compound; symmetry; theory; result
ZnCu2Sc3; P-3m1; r2SCAN; "mean Bader basin volume (Sc) 11.8 Å³; mean Bader basin volume (Cu) 23.0 Å³; mean Bader basin volume (Zn) 23.3 Å³"
FeCoF5; Immm; r²SCAN+U; "mean Bader basin volume (Co) 10.5 Å³; mean Bader basin volume (Fe) 7.0 Å³; mean Bader basin volume (F) 14.7 Å³"
ZnAu2Ba; Pnma; r2SCAN; "mean Bader basin volume (Ba) 25.5 Å³; mean Bader basin volume (Au) 26.9 Å³; mean Bader basin volume (Zn) 15.6 Å³"
VNpF6; Fm-3m; r²SCAN+U; "mean Bader basin volume (Np) 17.4 Å³; mean Bader basin volume (V) 10.0 Å³; mean Bader basin volume (F) 17.0 Å³"
RhCdTlCl6; P312; r²SCAN+rVV10; "mean Bader basin volume (Tl) 32.3 Å³; mean Bader basin volume (Cd) 16.1 Å³; mean Bader basin volume (Rh) 13.2 Å³; mean Bader basin volume (Cl) 29.6 Å³"
Li2CoW2O8; P-1; r²SCAN+U; "mean Bader basin volume (Li) 2.9 Å³; mean Bader basin volume (Co) 9.1 Å³; mean Bader basin volume (W) 8.9 Å³; mean Bader basin volume (O) 12.9 Å³"
Cr3Mg2O8; P-1; r²SCAN+U; "mean Bader basin volume (Mg) 5.0 Å³; mean Bader basin volume (Cr) 6.8 Å³; mean Bader basin volume (O) 12.9 Å³"
CrYF7; P21/c; r²SCAN+U; "mean Bader basin volume (Y) 11.8 Å³; mean Bader basin volume (Cr) 6.3 Å³; mean Bader basin volume (F) 14.1 Å³"